{"formula": "TiSi2O6", "sg": "C222", "case": "P2-ordered, unlike-pair fraction 33%", "xc": "SevenNet-l3i5 (machine-learned potential)", "total energy with respect to the C222 configuration with 67% unlike-atom pairs [meV per atom]": 12.45}